Simulation summary

compound & case & functional & remark & result \\
\hline
bare Ru(0001) & bis(cyclopentadienyl)ruthenium adsorbed on a full inhibitor layer of acetic acid (bound by AcOH → C2H3O2* + ½ H2; 7.6 per nm²), less one molecule per cell,, 1.57 nm² cell, gas at 10 Pa & transition-state theory on r²SCAN+rVV10 & not checked against measurements; with estimated vibrations & log10 of the equilibrium site occupancy (fraction of sites) by the intact molecule at 250 °C, neglecting reactions -8.3 \\
bare (001) face of TiSi$_{2}$ in the C54 structure (Strukturbericht notation) & tricarbonyl(trimethylenemethane)ruthenium adsorbed on a full inhibitor layer of acetic acid (bound by AcOH → C2H3O2* + H*; 3.2 per nm²), in-plane cell area 1.57 nm², pressure of the gas 10 Pa & transition-state theory on optB88-vdW//r²SCAN+rVV10 & not checked against measurements; the slab has a lower form; with estimated vibrations & log10 of the equilibrium site occupancy (fraction of sites) by the intact molecule at 250 °C, neglecting reactions -7.8 \\
amorphous SiO2 with 4.1 OH per nm² & tetrakis(dimethylamido)molybdenum adsorbed on a full inhibitor layer of (dimethylamino)trimethylsilane (bound by SiMe3(NMe2) + H* → SiC3H9* + C2H7N; 2.8 per nm²), less one molecule per cell,, 1.45 nm² cell, gas at 10 Pa & transition-state theory on HSE06-D3(BJ)//r²SCAN+rVV10 & not checked against measurements; one patch of a glass that a learned potential made; the slab has a lower form; with estimated vibrations & log10 of the equilibrium site occupancy (fraction of sites) by the intact molecule at 250 °C, neglecting reactions -8.2 \\
TiN(100) (clean surface) & MoO2Cl2 adsorbed on a full inhibitor layer of hexamethyldisilazane (bound by SiMe3(NHSiMe3) → Si2C6H18N* + ½ H2; 1.7 per nm²), less one molecule per cell,, in-plane cell area 1.78 nm², pressure of the gas 10 Pa & transition-state theory on optB88-vdW//r²SCAN+rVV10 & not checked against measurements; its electronic state is in doubt; with estimated vibrations & log10 of the equilibrium site occupancy (fraction of sites) by the intact molecule at 400 °C, neglecting reactions 0.0 \\
amorphous Si$_{3}$N$_{4}$ with surface densities of 4.3 NH$_{2}$ and 4.3 NH per nm² & tricarbonyl(trimethylenemethane)ruthenium adsorbed on a full inhibitor layer of 1,2,4-triazole (bound by triazole + NH2* → C2H2N3* + NH3; 3.4 per nm²), less one molecule per cell,, in-plane cell area 1.16 nm², pressure of the gas 10 Pa & transition-state theory on HSE06-D3(BJ)//r²SCAN+rVV10 & not checked against measurements; one patch of a glass that a learned potential made; the slab has a lower form; with estimated vibrations & log10 of the equilibrium site occupancy (fraction of sites) by the intact molecule at 250 °C, neglecting reactions -6.8 \\
amorphous HfO$_{2}$ with 6.7 OH/nm² & bis(ethylcyclopentadienyl)ruthenium adsorbed on a full inhibitor layer of (dimethylamino)trimethylsilane (bound by SiMe3(NMe2) + H* → SiC3H9* + C2H7N; 2.5 per nm²), in-plane cell area 1.19 nm², pressure of the gas 10 Pa & transition-state theory on rev-vdW-DF2//r²SCAN+rVV10 & not checked against measurements; one patch of a glass that a learned potential made; with estimated vibrations & log10 of the equilibrium site occupancy (fraction of sites) by the intact molecule at 250 °C, neglecting reactions -7.7 \\
W(110), with half a layer of O in threefold hollows (2×1) & (dimethylamino)trimethylsilane adsorbed, 1.13 nm² cell, gas at 10 Pa & transition-state theory on rev-vdW-DF2//r²SCAN+rVV10 & not checked against measurements & log10 of the equilibrium site occupancy (fraction of sites) by the intact molecule at 250 °C, neglecting reactions -7.7 \\
bare Cu(111) & SiH2I2 adsorbed, 0.88 nm² cell, gas at 10 Pa & transition-state theory on r²SCAN+rVV10 & the adsorbed molecule has a nearly broken bond & log10 of the equilibrium site occupancy (fraction of sites) by the intact molecule at 250 °C, neglecting reactions 0.0 \\
bare Co(0001) & tetrakis(dimethylamido)titanium adsorbed, 0.84 nm² cell, gas at 10 Pa & transition-state theory on rev-vdW-DF2//r²SCAN+rVV10 & this method missed its lab check on desorption; crowded by its periodic images & log10 of the equilibrium site occupancy (fraction of sites) by the intact molecule at 250 °C, neglecting reactions -1.8 \\
model native oxide of Cu: Cu$_{2}$O(100), bridging OH coverage 5.6 per nm² & HfCl4 adsorbed on a full inhibitor layer of acetylacetone (enol) (bound by Hacac + OH* → C5H7O2* + H2O; 2.8 per nm²), in-plane cell area 1.43 nm², pressure of the gas 10 Pa & transition-state theory on rev-vdW-DF2//r²SCAN+rVV10 & not checked against measurements; with estimated vibrations & log10 of the equilibrium site occupancy (fraction of sites) by the intact molecule at 250 °C, neglecting reactions -10.7 \\
Si(100)-(2×1) with H-Si-Si-H surface dimers (one H per dimer atom) & bis(cyclopentadienyl)dimethylhafnium adsorbed, in-plane cell area 1.18 nm², pressure of the gas 10 Pa & transition-state theory on optB88-vdW//r²SCAN+rVV10 & not checked against measurements & log10 of the equilibrium site occupancy (fraction of sites) by the intact molecule at 250 °C, neglecting reactions -7.5 \\
bare molybdenum(110) & Mo(CO)6 adsorbed on a full inhibitor layer of acetylacetone (enol) (bound by Hacac → C5H7O2* + ½ H2; 3.3 per nm²), in-plane cell area 1.54 nm², pressure of the gas 10 Pa & transition-state theory on r²SCAN+rVV10 & not checked against measurements; with estimated vibrations & log10 of the equilibrium site occupancy (fraction of sites) by the intact molecule at 250 °C, neglecting reactions -8.9 \\
Cl-covered Si$_{0.5}$Ge$_{0.5}$(100)-(2×1) in which both atoms of every dimer carry one Cl each & B2H6 adsorbed, in-plane cell area 1.22 nm², pressure of the gas 10 Pa & transition-state theory on r²SCAN+rVV10 & not checked against measurements; one random arrangement of the alloy & log10 of the equilibrium site occupancy (fraction of sites) by the intact molecule at 250 °C, neglecting reactions -8.7 \\
amorphous TiO$_{2}$ with 4.1 OH/nm² & RuO4 adsorbed, in-plane cell area 1.46 nm², pressure of the gas 10 Pa & transition-state theory on optB88-vdW//r²SCAN+rVV10 & not checked against measurements; one patch of a glass that a learned potential made & log10 of the equilibrium site occupancy (fraction of sites) by the intact molecule at 250 °C, neglecting reactions -7.2 \\
hydroxylated monoclinic ZrO2(-111), with 4.5 bridging OH per nm² & H2 adsorbed on a full inhibitor layer of (dimethylamino)trimethylsilane (bound by SiMe3(NMe2) + H* → SiC3H9* + C2H7N; 3.0 per nm²), 1.33 nm² cell, gas at 10 Pa & transition-state theory on rev-vdW-DF2//r²SCAN+rVV10 & r2SCAN+rVV10 missed its lab check on layers' densities and losses & log10 of the equilibrium site occupancy (fraction of sites) by the intact molecule at 250 °C, neglecting reactions -6.1 \\